Computed values

DD-PBE0 on HSE06 geometries predicts that chlorine on the oxygen site complexed with chlorine on the oxygen site in corundum (alumina) (charge +1, spin 1/2, about C1 symmetry, nucleus: Al with 6 O at 1.93 to 2.01 Å, 2.63 Å from the atom with the most spin) (remark: this charge is never the stable one; the isotropic part lacks core polarization) has a ²⁷Al Fermi contact coupling A_iso of 238 MHz and a ²⁷Al dipolar hyperfine coupling b (A∥ = a_iso + 2b) of 16.3 MHz.

DD-PBE0 on HSE06 geometries gives carbon on the nitrogen site complexed with boron on the aluminum site in wurtzite aluminum nitride in P63mc, hexagonal (charge 0, spin 1/2, about C1 symmetry, nucleus: Al with 3 N at 1.87 to 1.91 Å and 1 C at 2.02 Å, 2.02 Å from the atom with the most spin) (remark: the isotropic part lacks core polarization) a ²⁷Al Fermi contact coupling A_iso of 1.63 MHz and a ²⁷Al dipolar hyperfine coupling b (A∥ = a_iso + 2b) of 6.43 MHz.